Simulation summary

transition state of the gas-phase oxygen transfer Ru(chd)(CO)2 + N2O → RuO(chd)(CO)2 + N2, singlet path; chd: 1,3-cyclohexadiene by ωB97X-D3(BJ) => magnitude of ν_imag 846 cm^-1, net Hirshfeld charge on the first reactant moiety 0.08 e
transition state of the gas-phase protolysis Pt(MeCp)(CH3)3 + CH3OH → Pt(CH3O)(MeCp)(CH3)2 + CH4, along the singlet reaction coordinate by ωB97X-D3(BJ) => magnitude of ν_imag 1321 cm^-1, net Hirshfeld charge on the first reactant moiety 0.18 e
transition state of the gas-phase abstraction Ir(EtCp)(cod) + H → Ir(cyclo[C(CHCH3)CHCHCHCH])(cod) + H2, doublet path; cod: 1,5-cyclooctadiene by ωB97X-D3(BJ) => magnitude of ν_imag 1396 cm^-1, net Hirshfeld charge on the first reactant moiety 0.04 e, spin density summed over the first reactant's atoms 0.51
transition structure for the gas-phase insertion reaction between SiH2Cl2 and SiCl2 to give SiH2ClSiCl3, along the singlet reaction coordinate by ωB97X-D3(BJ) => magnitude of ν_imag 193 cm^-1, net Hirshfeld charge on the first reactant moiety -0.01 e
transition state of the gas-phase reaction Al(CH3CH(CH3)O)(CH3)2 + Si(NH2)4 → Al(NHSi(NH2)3)(CH3)2 + CH3CH(CH3)OH, singlet path; second reactant: a molecular model of an amino group; surface modeled: silicon nitride by ωB97X-D3(BJ) => magnitude of ν_imag 1119 cm^-1, net Hirshfeld charge on the first reactant moiety -0.03 e
MoCl5 + H2O2 → Mo(OOH)Cl4 + HCl protolysis transition state in the gas phase, on the S = 1/2 spin surface by ωB97X-D3(BJ) => magnitude of ν_imag 835 cm^-1, net Hirshfeld charge on the first reactant moiety 0.03 e, spin density summed over the first reactant's atoms 1.00
the transition state of the gas-phase reaction Ru(C2H5)Cp(CO) + Si(OH)(CH3)(OSiH3)2 → RuH(OSi(CH3)(OSiH3)2)(C2H5)Cp(CO), singlet path; second reactant: a molecular model of a silanol beside a methyl; surface modeled: a low-k organosilicate by ωB97X-D3(BJ) => magnitude of ν_imag 1113 cm^-1, net Hirshfeld charge on the first reactant moiety 0.27 e
transition state of the gas-phase reaction HfCp2Cl2 + SiH3NHSiH3 → Hf(N(SiH3)2)Cp2Cl + HCl, singlet path; second reactant: a molecular model of an imide bridge; surface modeled: silicon nitride by ωB97X-D3(BJ) => magnitude of ν_imag 588 cm^-1, net Hirshfeld charge on the first reactant moiety 0.09 e